Crystal, Case, Method, Remark, E° vs SHE [V]
aqueous half-reaction [CrO2F4]²⁻ + 3 H⁺ + 3 e⁻ ⇌ [CrF4(OH)(H2O)]²⁻, -, ωB97M-V/C-PCM//B3LYP-D4 with no outer waters, the same calculation in ωB97M-V/SMD missed its lab check, 1.86
aqueous half-reaction [VO(OH)3] + H2O + H⁺ + e⁻ ⇌ [VO(OH)2(H2O)2], -, PBE0-D3(BJ)/SMD//B3LYP-D4 with no outer waters, the same calculation in ωB97M-V/SMD missed its lab check; the method's mean absolute error on like measurements is 0.38 V, 0.32
the aqueous half-reaction [Cu(NO2)(H2O)5]⁺ + e⁻ ⇌ [Cu(NO2)(H2O)3] + 2 H2O, "ligand, in any protonation state: nitrite", ωB97M-V/SMD//B3LYP-D4 with no outer waters and a literature proton hydration energy, this method missed its lab check; the method's mean absolute error on like measurements is 0.49 V, 0.64
the aqueous half-reaction [MoCl(OH)3(H2O)2] + H⁺ + e⁻ ⇌ [MoCl(OH)2(H2O)3], -, ωB97M-V/C-PCM//B3LYP-D4 with no outer waters, the same calculation in ωB97M-V/SMD missed its lab check, -0.38
aqueous half-reaction [Ir(NH3)3(H2O)3]⁴⁺ + e⁻ ⇌ [Ir(NH3)3(H2O)3]³⁺, -, PBE0-D3(BJ)/SMD//B3LYP-D4 with 12 explicit outer waters, "the method's mean absolute error on like measurements is 0.19 V; a ligand is largely a radical, so the oxidation state is only formal", 3.34
the aqueous half-reaction [MoOF4(H2O)] + e⁻ ⇌ [MoOF4(H2O)]⁻, -, r2SCAN-D4/SMD//B3LYP-D4 with no outer waters and a literature proton hydration energy, the same calculation in ωB97M-V/SMD missed its lab check; the method's mean absolute error on like measurements is 0.26 V, 0.52
aqueous half-reaction [Cu(H2NSO3)(H2O)5]⁺ + e⁻ ⇌ [Cu(H2NSO3)(H2O)3] + 2 H2O, "ligand, in any protonation state: sulfamate", r2SCAN-D4/SMD//B3LYP-D4 with 12 explicit outer waters, the method's mean absolute error on like measurements is 0.30 V, 0.14
aqueous half-reaction [Pd(OH)2(H2O)4]²⁺ + 2 H⁺ + 2 e⁻ ⇌ [Pd(H2O)4]²⁺ + 2 H2O, -, ωB97M-V/SMD//B3LYP-D4 with 12 explicit outer waters plus a DLPNO-CCSD(T) correction found without them, the method's mean absolute error on like measurements is 0.09 V; a structure keeps a stray imaginary mode, 1.58
aqueous half-reaction [MoO(OH)(H2O)4]²⁺ + e⁻ ⇌ [Mo(OH)3(H2O)3]⁺, -, ωB97M-V/SMD//B3LYP-D4 with 12 explicit outer waters, the method's mean absolute error on like measurements is 0.19 V, 0.00
the aqueous half-reaction [CrO3F]⁻ + 2 H2O + 3 H⁺ + 3 e⁻ ⇌ [CrF(OH)3(H2O)2]⁻, -, ωB97M-V/C-PCM//B3LYP-D4 with no outer waters, the same calculation in ωB97M-V/SMD missed its lab check, 1.06
reduction half-reaction [Ir(OH)3(H2O)3]⁺ + H⁺ + e⁻ ⇌ [Ir(OH)2(H2O)4]⁺ in aqueous solution, -, ωB97M-V/C-PCM//B3LYP-D4 with no outer waters, the same calculation in ωB97M-V/SMD missed its lab check, 1.15
the aqueous half-reaction [VOF2(H2O)3]⁺ + e⁻ ⇌ [VOF2(H2O)3], -, PBE0-D3(BJ)/SMD//B3LYP-D4 with no outer waters and a literature proton hydration energy, the same calculation in ωB97M-V/SMD missed its lab check; the method's mean absolute error on like measurements is 0.38 V, 1.55